{"compound": "K2Ba2AsP", "space_group": "P-4m2", "method": "DFT (PBEsol)", "K0 [GPa]": 25}
{"compound": "AuSbSn", "space_group": "No. 216", "method": "DFT (PBEsol)", "K0 [GPa]": 79}
{"compound": "K2SrCdNiS4", "space_group": "Cm", "method": "MACE-MPA-0 (machine-learned potential)", "K0 [GPa]": 19}
{"compound": "Cd2HgZn3Se6", "space_group": "P3m1", "method": "DFT (PBEsol)", "K0 [GPa]": 56}
{"compound": "NbSn2PtTe8", "space_group": "No. 10", "method": "rVV10", "K0 [GPa]": 38}
{"compound": "KCa2InI6", "space_group": "R3", "method": "PET-MAD-S 1.6 (machine-learned potential)", "K0 [GPa]": 16}
{"compound": "Co2MnAl", "space_group": "No. 123", "method": "DFT (PBEsol)", "K0 [GPa]": 212}
{"compound": "ordered Zn0.8Cd0.2S0.4Te0.6", "space_group": "No. 8", "method": "DFT (PBEsol)", "K0 [GPa]": 56}
{"compound": "ordered CdS0.2Se0.6Te0.2", "space_group": "No. 44", "method": "Stillinger-Weber (force field)", "K0 [GPa]": 52}
{"compound": "LaAuSb", "space_group": "P3m1", "method": "hybrid DFT (HSE06)", "K0 [GPa]": 74}
{"compound": "Pd5AgSe", "space_group": "No. 123", "method": "PET-OMat-S (machine-learned potential)", "K0 [GPa]": 130}
{"compound": "LiCu3O2", "space_group": "P2", "method": "MACE-MPA-0+D3(BJ) (machine-learned potential)", "K0 [GPa]": 94}
{"compound": "Na2SnTeO6", "space_group": "R3", "method": "DFT (PBEsol)", "K0 [GPa]": 74}
{"compound": "Cd2AsBr", "space_group": "I-42d", "method": "PET-OMAD-S (machine-learned potential)", "K0 [GPa]": 34}
{"compound": "aluminum vanadate", "space_group": "No. 216", "method": "LDA+U", "K0 [GPa]": 99}
{"compound": "Zn5S4Te", "space_group": "P3m1", "method": "MACE-MPA-0 (machine-learned potential)", "K0 [GPa]": 60}
{"compound": "TaNb5N10", "space_group": "Cm", "method": "PET-OMat-S (machine-learned potential)", "K0 [GPa]": 210}
{"compound": "LuCoIn5", "space_group": "No. 123", "method": "DFT (PBEsol)", "K0 [GPa]": 80}
{"compound": "CsLiSnBr4Cl2", "space_group": "C2", "method": "DFT (PBEsol)", "K0 [GPa]": 12}
{"compound": "Cs2AuH5", "space_group": "I4mm", "method": "PET-OMAD-S (machine-learned potential)", "K0 [GPa]": 11}
{"compound": "strontium oxide", "space_group": "No. 194", "system": "input structure in space group P63/mmc", "method": "DFT (r2SCAN)", "K0 [GPa]": 75, "experiment": "SrO (phase not stated): bulk modulus 86.5 GPa (160 K, from single-crystal elastic constants)"}
{"compound": "MgAl2GeN4", "space_group": "No. 82", "method": "PET-MAD-S 1.6 (machine-learned potential)", "K0 [GPa]": 185}
{"compound": "ZnSc2SeS3", "space_group": "Cm", "method": "SevenNet-0 (machine-learned potential)", "K0 [GPa]": 31}
{"compound": "barium antimonate", "space_group": "No. 55", "method": "DFT (PBEsol)", "K0 [GPa]": 129}